Computed values

[r²SCAN+rVV10//rev-vdW-DF2] MoH2Cp2 adsorbed on Si-terminated Mo3Si(110) (remark: the same calculation in rev-vdW-DF2 missed its lab check on binding energies): Gibbs free energy change on adsorption (harmonic) at 200 °C and 10 Pa = -0.14 eV, Gibbs free energy change on adsorption (harmonic) at 300 °C and 10 Pa = 0.15 eV, Gibbs free energy change on adsorption (harmonic) at 400 °C and 10 Pa = 0.43 eV